Computed values

1. PtSe2 (platinum diselenide) in R-3m, temp. 300 K: r2SCAN+rVV10 median heat-carrier speed in the most thermally conductive direction 2.1 km/s, median lifetime of heat-carrying phonons along the direction of highest thermal conductivity 33 ps
2. CrPS4 (chromium thiophosphate) in P-1, temp. 600 K: r2SCAN+rVV10 median heat-carrier speed in the most thermally conductive direction 3.2 km/s, median lifetime of heat-carrying phonons along the direction of highest thermal conductivity 4.7 ps
3. SnSeS in P63mc, at 600 K: r2SCAN+rVV10 median phonon group velocity (heat-carrying modes, minimum-κ direction) 1.4 km/s, median relaxation time τ of the heat carriers in the most thermally resistive direction 22 ps
4. SrNb4O6 in P4/mmm, at 600 K: r²SCAN median phonon group velocity (heat-carrying modes, minimum-κ direction) 1.8 km/s, median relaxation time τ of the heat carriers in the most thermally resistive direction 2.0 ps
5. VOCl (vanadium(III) oxychloride) in Pmmn, temp. 600 K: r2SCAN+U+rVV10 median phonon group velocity (heat-carrying modes, minimum-κ direction) 1.6 km/s, median relaxation time τ of the heat carriers in the most thermally resistive direction 31 ps
6. RbNdO2 in R-3m, temp. 300 K: r²SCAN median phonon group velocity (heat-carrying modes, minimum-κ direction) 1.5 km/s, median relaxation time τ of the heat carriers in the most thermally resistive direction 10 ps
7. BaPd(SeO3)2 in C2/c, temp. 300 K: r²SCAN median phonon group velocity (heat-carrying modes, minimum-κ direction) 1.0 km/s, median relaxation time τ of the heat carriers in the most thermally resistive direction 5.9 ps
8. PdBr2 (palladium(II) bromide) in C2/c, temp. 300 K: r2SCAN+rVV10 median heat-carrier speed in the most thermally conductive direction 1.2 km/s, median lifetime of heat-carrying phonons along the direction of highest thermal conductivity 5.8 ps
9. Pt5Se4 in P21/c, at 600 K: r²SCAN median phonon group velocity (heat-carrying modes, minimum-κ direction) 1.3 km/s, median relaxation time τ of the heat carriers in the most thermally resistive direction 28 ps
10. RbNaO in P4/nmm, temp. 300 K: r²SCAN median phonon group velocity (heat-carrying modes, minimum-κ direction) 1.4 km/s, median relaxation time τ of the heat carriers in the most thermally resistive direction 3.4 ps
11. PbUO4 (lead uranate) in Pbcm, temp. 300 K: r²SCAN median phonon group velocity (heat-carrying modes, minimum-κ direction) 1.3 km/s, median relaxation time τ of the heat carriers in the most thermally resistive direction 2.7 ps
12. AgPb4O4Cl in P4/n, at 300 K: r2SCAN+rVV10 median heat-carrier speed in the most thermally conductive direction 1.0 km/s, median lifetime of heat-carrying phonons along the direction of highest thermal conductivity 19 ps
13. AlTe (aluminum monotelluride) in C2/m, temp. 600 K: r2SCAN+rVV10 median heat-carrier speed in the most thermally conductive direction 1.4 km/s, median lifetime of heat-carrying phonons along the direction of highest thermal conductivity 13 ps
14. CoSF in P2/m, at 300 K: r²SCAN median phonon group velocity (heat-carrying modes, minimum-κ direction) 2.0 km/s, median relaxation time τ of the heat carriers in the most thermally resistive direction 6.4 ps
15. Cu2CrS4 in P-42m, temp. 600 K: r2SCAN+rVV10 median heat-carrier speed in the most thermally conductive direction 2.5 km/s, median lifetime of heat-carrying phonons along the direction of highest thermal conductivity 6.4 ps
16. MgRuO4 in P2/c, temp. 300 K: r²SCAN median heat-carrier speed in the most thermally conductive direction 2.8 km/s, median lifetime of heat-carrying phonons along the direction of highest thermal conductivity 5.8 ps